Calculated properties

Task: estimate the PBEsol+DMFT result for trigonal H<sub>6</sub>LiMnRbTl (space group No. 156).
Answer: computed E<sub>gap</sub> 0.33 eV